Crystal & Symmetry & System & Theory & Remark & Substitution energy [eV] \\
\hline
orthorhombic RhPtGe₂ & Pmn2₁ & Co substituting for Rh, 1-in-8 replacement & hybrid DFT (HSE06) & - & 1.75 \\
rhombohedral MgBiO₃ & R3 & Na substituting for Mg (site 2 of 2), 1-in-8 replacement & DFT (LDA) & doubtful: it includes the strain energy of another functional's geometry & 3.52 \\
triclinic LiFeO₃ & P1 & Mn substituting for Fe (site 2 of 2), 1-in-6 replacement & vdW-DF-cx & not the ground state; doubtful: it includes the strain energy of another functional's geometry & -1.13 \\
triclinic Ga₆Al₂N₃As₅ & P1 & P substituting for N (site 2 of 3), 1-in-6 replacement & TM & doubtful: it includes the strain energy of another functional's geometry & 0.26 \\
zinc telluride & - & Sn substituting for Zn, 1-in-16 replacement & DFT (r2SCAN) & - & 1.93 \\
monoclinic Rh₄Sn₃As & Pm & Pd substituting for Rh (next to 1 As, 2 Rh and 5 Sn), 1-in-16 replacement & AM05 & doubtful: it includes the strain energy of another functional's geometry & -0.31 \\
orthorhombic Y₄PtAl₃ & Pmm2 & Ir substituting for Pt, 1-in-4 replacement & DFT-PBEsol & - & 0.77 \\
rhombohedral Na₂TaBiO₆ & R3 & Hg substituting for Na (site 2 of 2), 1-in-8 replacement & rSCAN & doubtful: it includes the strain energy of another functional's geometry & 3.13 \\
Hf2S2SeTe & P1 & N substituting for S (site 2 of 4), 1 in 8 & r2SCAN+D3(BJ)-ATM & - & 1.43 \\
rhombohedral Ba₄As & R3̄m & La substituting for Ba (12-fold site), 1-in-28 replacement & DFT-PBEsol & - & 1.20 \\
trigonal TiPt₄S₃Se₇ & P3m1 & As substituting for S (site 1 of 3), 1-in-9 replacement & rVV10 & - & 0.49 \\
hexagonal UPt₂Sn & P6₃/mmc & Ga substituting for Sn, 1-in-8 replacement & rVV10 & doubtful & 0.01 \\
tetragonal Ti₃Ru₂Cu & P4/mmm & Pd substituting for Cu, 1-in-4 replacement & DFT-PBEsol & - & -0.90 \\
tetragonal Ru₂NiB₂ & P4/mbm & Co substituting for Ru, 1-in-16 replacement & AM05 & doubtful: it includes the strain energy of another functional's geometry & 0.09 \\
chalcopyrite CdGeAs2 & I-42d & S substituting for As, 1 in 16 & MS0 & doubtful: it includes the strain energy of another functional's geometry & 0.22 \\
stannite copper cadmium tin selenide & - & Co substituting for Cu, 1-in-8 replacement & DFT (r2SCAN) & - & 0.64 \\
Sc2Zr3Zn2 & R3m & Au substituting for Zn (next to 4 Sc, 3 Zn and 4 Zr), 1 in 8 & DFT (r2SCAN) & - & -0.75 \\
L12 Pt₃Sn & Pm3̄m & Mo substituting for Sn, 1-in-8 replacement & hybrid DFT (HSE06) & - & 1.54 \\
enargite-type Cu₃SbS₄ & - & Si substituting for Cu (site 1 of 2), 1-in-12 replacement & r2SCAN+SOC & doubtful: it includes the strain energy of another functional's geometry & -0.07 \\
monoclinic La₄GeBiTe₂ & P2/m & Mo substituting for Bi, 1-in-4 replacement & DFT (r2SCAN) & - & 4.69 \\
cubic Ta₃In & Pm3̄n & Ag substituting for In, 1-in-8 replacement & DFT (r2SCAN) & - & 0.83 \\
Hf4Zr3C2N5 & Cm & B substituting for C (next to 3 Hf and 3 Zr), 1 in 6 & DFT (r2SCAN) & - & 1.11 \\
corundum-type indium(III) sulfide & - & Bi substituting for In, 1-in-16 replacement & hybrid DFT (HSE06) & - & 1.12 \\
wurtzite beryllia & P6₃mc & Ge substituting for Be, 1-in-36 replacement & PET-OMAD-S (machine-learned potential) & - & 6.29 \\